{"formula": "Hf2B2O7", "sg": "P-1", "xc": "r²SCAN", "magnetization M [μ_B/atom]": 0.00}
{"formula": "Ti₁₈CsB₁₈O₆N₆", "sg": "P6̄2m, hexagonal", "xc": "r2SCAN+rVV10", "magnetization M [μ_B/atom]": 0.00}
{"formula": "Ga₂Pd₅Ge", "sg": "Pbam, orthorhombic", "xc": "r²SCAN", "shear modulus [GPa]": 36, "elastic modulus (E) [GPa]": 100}
{"formula": "PaRu3", "sg": "Pm-3m", "xc": "r²SCAN", "ΔEf [eV per atom]": -0.37}
{"formula": "Bi2Se3", "sg": "P-3c1", "xc": "vdW-DF3-opt2", "interlayer sliding barrier [meV/Å²]": 0.86, "barrier height for layer gliding (at the higher-barrier gap where there are two) [meV/Å²]": 0.86}
{"formula": "Y₃C₄I₂", "sg": "C2, monoclinic", "xc": "rev-vdW-DF2", "magnetization M [μ_B/atom]": 0.00}
{"formula": "Li4CdGe2TeSe6", "sg": "Cc", "xc": "r2SCAN+rVV10", "volume per atom [A^3/atom]": 24.9}
{"formula": "Mo₃Hg₂I₇Br", "sg": "P1̄, triclinic", "xc": "r2SCAN+rVV10", "theoretical density [g/cc]": 6.31, "signed distance to the hull of all other phases (positive above) [meV atom⁻¹]": 32, "crystal binding energy relative to isolated atoms [eV per atom]": 2.80}
{"formula": "OsMoN4H2", "sg": "Pm", "xc": "r2SCAN+rVV10", "magnetization M [μ_B/atom]": 0.00}
{"formula": "PtTi₂BN", "sg": "R3̄m, rhombohedral", "xc": "r²SCAN", "ΔEf [eV per atom]": -1.30}
{"formula": "Ir₈Rh", "sg": "I4/mmm, tetragonal", "xc": "r²SCAN", "ΔEf [eV per atom]": -0.01}
{"formula": "karelianite (vanadium trioxide)", "xc": "r²SCAN", "K0 [GPa]": 201, "lab value": "bulk modulus = 173.5 GPa"}
{"formula": "Ca7AgCu6O12Cl4", "sg": "P1", "xc": "r2SCAN+rVV10", "maximum magnetic moment on an individual atom [μ_B]": 0.49, "μ_0M_s [T]": 0.02, "magnitude of the spin polarization at the Fermi level [%]": 28}
{"formula": "Co₃Cr", "sg": "P6₃/mmc, hexagonal", "xc": "OFR2", "magnetization M [μ_B/atom]": 0.24}
{"formula": "face-centered cubic platinum(111) surface", "xc": "BEEF-vdW, on RPBE's structures", "ΔE_ads of O* (DFT, BEEF-vdW) [eV]": 1.34, "BEEF-vdW adsorption energy of CO [eV]": -1.49, "BEEF-vdW adsorption energy difference E_ads(O) − E_ads(CO) [eV]": 2.83}
{"formula": "Ir₃Ni₃Ca₂Sr(001) surface", "sg": "P2, monoclinic", "case": "NM calculation", "xc": "r²SCAN", "surface energy σ [J/m^2]": 1.33}
{"formula": "Al₂LiSiB₃O₁₀", "sg": "P1̄, triclinic", "case": "NM calculation", "xc": "r²SCAN", "theoretical density [g/cc]": 3.57, "crystal binding energy relative to isolated atoms [eV per atom]": 6.33}
{"formula": "ScLaSb(001) surface", "sg": "I4/mmm, tetragonal", "xc": "r²SCAN", "surface energy σ [J/m^2]": 0.65}
{"formula": "Ti₂CdO₅", "sg": "Cmcm, orthorhombic", "xc": "r²SCAN", "ΔEf [eV per atom]": -2.79}
{"formula": "scandium monotelluride", "sg": "P4/nmm, tetragonal", "xc": "r2SCAN+rVV10", "K0 [GPa]": 60}
{"formula": "Ir₂SrAs₂", "sg": "P3₂21, trigonal", "xc": "r2SCANh", "computed band gap Eg [eV]": 0.60}
{"formula": "ordered OsAsTe₀.₅Se₀.₅(100) surface", "sg": "P2₁, monoclinic", "xc": "r2SCAN+rVV10", "surface energy σ [J/m^2]": 0.74}
{"formula": "TiFeSr₂O₆", "sg": "R3̄m, rhombohedral", "xc": "r2SCAN+U", "ΔEf [eV per atom]": -2.84}
{"formula": "nickel digermanide(111) surface", "sg": "Fm3̄m, cubic", "case": "NM calculation", "xc": "r²SCAN", "surface energy σ [J/m^2]": 0.80}